DFT results

When manganese as a solute on the (111) face of cubic Cu (space group No. 225) (hcp-site adsorption of Mn on the 12.4 Å wide terraces of unreconstructed (557), A steps ({100} microfacets), 1 adatom per 7.6 Å of step) is calculated with PBEsol, the height above the unrelaxed terrace is 1.86 Å and the shortest Mn-Cu distance is 2.42 Å.

When the solute Cd on the (111) surface of Ni (space group Fm-3m) (unreconstructed, with the B step (close-packed, with a triangular microfacet), on the vicinal (332) surface with terraces 11.3 Å wide, one Cd per 7.3 Å of step, with Cd as an adatom on the terrace, in an hcp hollow) is calculated with PBEsol, the height above the unrelaxed terrace is 2.12 Å and the shortest Cd-Ni distance is 2.58 Å.

We ran PBEsol on adsorbed atomic F on the (0001) surface of Ru (space group P63/mmc) (unreconstructed, with the B step (close-packed, with a triangular microfacet), on the vicinal (01-19) surface with terraces 10.5 Å wide on average, between A and B steps in turn, one F per 8.1 Å of step, with F in the terrace's middle, in an hcp hollow, bonded to 3 Ru of the terrace) and found that its height above the unrelaxed terrace is 1.58 Å and its shortest F-Ru distance is 2.20 Å.

We ran PBEsol on cobalt as a solute on the (110) face of cubic Mo (space group No. 229) (unreconstructed vicinal (5 4 -1) surface, steps along [1-11], terrace width 11.5 Å, one Co per 8.1 Å of step length, Co substituting for a surface-layer Mo atom in the middle of the terrace) and found that its height above the unrelaxed terrace is -0.32 Å and its shortest Co-Mo distance is 2.47 Å.

We ran PBEsol on O atom adsorption on the (111) surface of cubic Pt (space group No. 225) (vicinal (332) face without reconstruction, 12.8 Å terraces separated by close-packed B ledges (triangular microfacets), one O per 8.3 Å of ledge, occupying an fcc hollow at the centre of the terrace and bonding to 3 terrace Pt) and found that its height above the unrelaxed terrace is 1.20 Å and its shortest O-Pt distance is 2.02 Å.